{"formula": "4H-SiC(0001), with one H on each top Si atom", "case": "etch step (*C)3Si• + PF5(g) → (*C)3SiF + PF4(g) (the dangling bond taking F from PF5), 0.98 nm² cell", "xc": "r²SCAN+rVV10", "remark": "on the hexagonally stacked one of this polytype's two terraces", "r(Si–F) (newly formed bond, product) [Å]": 1.61}
{"formula": "β-Si3N4(0001) with 6.0 F and 6.0 NH per nm²", "case": "etch step (*N)2SiF2 + COF2(g) → (*N)SiF3 + *N(COF) (COF2 breaking the Si-N back bond; once the site has reacted with 1 HF; the site also has a dative bond to *NH2), 1.50 nm² cell", "xc": "r²SCAN+rVV10", "r(Si–F) (newly formed bond, product) [Å]": 1.66, "r(N–C) (newly formed bond, product) [Å]": 1.41}
{"formula": "a-SiO2 with a free-OH surface coverage of 1.4 groups/nm²", "case": "etch step (*O)3Si(OH) + HF(g) + H2O(g) → (*O)2SiF(OH) + *OH + H2O(g) (HF breaking the Si-O back bond, with H2O as the proton's relay), at the silicon atom originally bound to oxygen at 1.62, 1.64, 1.64 and 1.66 Å, with the 1.66 Å bond being cleaved, 1.45 nm² slab model", "xc": "r²SCAN+rVV10", "remark": "one patch of a glass that a learned potential made; one site of one small amorphous model; the surface is metastable, as it has a lower form", "r(Si–F) (newly formed bond, product) [Å]": 1.59, "r(O–H) (newly formed bond, product) [Å]": 0.96}